Computed values

## initially bare NiSi(010), in the setting Pnma, whose b is the shortest axis, after adsorbing 21.3 O per nm², reaction 1/2 O2(g) → O(surface), 1.13 nm² cell
r2SCAN+rVV10 results
remark: not checked against measurements; a rebuilt layer, which a real surface needn't reach; the starting surface has a lower form
mean energy change of the reaction on going from zero to this coverage: -4.03 eV
mean reaction energy between 14.2 nm⁻² and this coverage: -3.84 eV

## adsorbate-free Al (111) facet, F atom (in F5W; bonded to W; F-W 1.88 Å) of the adsorbed product of the step WF6 → WF5* + F*, areal coverage of 0.91 per square nanometer
r2SCAN ΔSCF on r2SCAN+rVV10 geometries results
remark: its lab check passed, but had no case like this; the product may have lower forms
BE(F 1s) relative to the Fermi edge with single-line experimental calibration: 683.83 eV

## indium gallium oxide (amorphous, 3 In per 1 Ga), In atom (bonded to 5 O; 4.00 Å from the defect) at an O vacancy holding two H (charge +2; as one H on metal and a hydroxyl; the missing O was bonded to 3 In and 1 Ga; nearest metals In at 2.1 Å, Ga at 2.2 Å, In at 2.2 Å, In at 2.5 Å and In at 3.4 Å)
LAK on r2SCAN geometries results
remark: such values missed their lab check, which had only other elements; a learned potential made the glass
¹¹⁵In NMR quadrupolar coupling parameter C_Q: 290 MHz

## Ru at the coincidence interface of Rh(111) with TiN(001), most stable site, one solute atom per 1.00 nm², matched at 16:11 surface cells, rotated by 4.3°, TiN strained by 2.4% and -0.8%
DFT-r2SCAN results
remark: an idealized interface, with no sites tried inside the TiN
minimum Ru-Rh distance from the solute: 2.63 Å
net atomic charge of the Ru solute (Bader): 0.24 e
Voronoi volume of the Ru solute: 13.8 Å³

## α-cristobalite SiO2(101) with 4.9 single silanols per nm², band of the umbrella of CH3 bonded to O (one mode per cell) at the reacting site after the step O-H* + SiMe3(OMe) → O-SiMe2(OMe)* + CH4, 1.6 nm² cell
DFT-PBEsol results
remark: such values missed their lab check in r2SCAN+rVV10; the product may have lower forms
ω_harm: 1407 cm⁻¹

## V_O near the a-Al2O3/1L-MoS2 interface, z = 2.1 Å into a-Al2O3 (z = 0 at interface 1), bonding neighbors: 3 Al
HSE06+D3(BJ) results
remark: one site in one model
spin-only total magnetic moment of the supercell, charge state +2: 0.00 Bohr magnetons
minimum Al–Al distance across the vacancy (q = +2): 4.26 Å

## anatase TiO2 with 1 Er for Ti and 1 F for O in 16 formula units, lowest arrangement found, stress-free, space group Pm, the ideal anatase cell's axes a ≤ b
DFT-PBEsol results
remark: the same calculation in r2SCAN+rVV10 missed its lab check; functionals disagree on whether it's polar; the cell is polar, so this may be a frozen ferroelectric's response
ω_soft (E ∥ a): 237 cm⁻¹
ω_soft (E ∥ b): 230 cm⁻¹
soft-mode frequency (E ∥ c): 281 cm⁻¹
soft-mode fraction of the ionic dielectric tensor component ε_ion,aa: 0.59
fractional soft-mode contribution to ε_ion along b: 0.36
fraction of the c-axis ionic permittivity due to the soft mode: 0.12

## 4H-CSi [#186], complex of a carbon-on-silicon antisite defect and a silicon monovacancy, 4H polytype, charge -2, Cs symmetry, local vibrational mode: the 2nd highest of 4 found about its light atoms, mostly of atoms other than the defect's C, in a phonon gap
DFT-r2SCAN results
remark: its lab check passed, but had no case like this; the ground state's spin is unsure; further local modes may be missing
harmonic vibrational wavenumber: 697 cm⁻¹
vibrational frequency in the harmonic approximation with the defect's C labelled as ¹³C rather than ¹²C: 696 cm⁻¹

## fluorinated (-111) facet of m-HfO2 (θ_F = 18.3 nm⁻²), surface F atom (bonded to Hf; 0.5 Å below the adsorbate-free surface's top heavy atom) beside intact adsorbed MoF6, areal coverage of 0.76 per square nanometer
r2SCAN+rVV10 results
remark: the surface is metastable, as it has a lower form; a bond of the surface opens
interatomic distance between bonded F and Hf atoms: 1.92 Å

## AlH(CH3)2F(a) → AlH(CH3)F(a) + CH3(a), RuAl(110), Al/Ru termination
rev-vdW-DF2 results
remark: this method puts whole depositions too far uphill
ΔrE for separately adsorbed species: -0.92 eV

## interstitial K in amorphous ZnSnO3, EF = (E_VBM + E_CBM)/2
DD-PBE0 on r2SCAN geometries results
remark: not checked against measurements; a learned potential made the glass
charge state with the lowest formation energy: 1 e

## the gas-phase silylation MoH2(EtCp)2 + SiH4 → MoH2(EtCp)(SiH3) + EtCpH, EtCpH: 1-ethylcyclopentadiene
transition-state theory with Eckart tunneling on PW6B95-D3(BJ)//ωB97X-D3(BJ) results
remark: not checked against measurements; part of the path wasn't followed, so the barrier may be higher; needs a change of spin, so may be far slower
log10 of the high-pressure rate constant k∞ (cm³ molecule⁻¹ s⁻¹) on the singlet potential energy surface at T = 100 °C: -42.7
log10 of the high-pressure rate constant k∞ (cm³ molecule⁻¹ s⁻¹) on the singlet potential energy surface at T = 200 °C: -34.8
log10 of the high-pressure rate constant k∞ (cm³ molecule⁻¹ s⁻¹) on the singlet potential energy surface at T = 300 °C: -29.8
log10 of the high-pressure rate constant k∞ (cm³ molecule⁻¹ s⁻¹) on the singlet potential energy surface at T = 400 °C: -27.0